DFT results

crystal	space group	functional	nearest neighbours (Cu–S) [Å]	nearest neighbours (Y–S) [Å]
Cu3 S3 Y1	No. 162	DFT-r2SCAN	2.31	2.75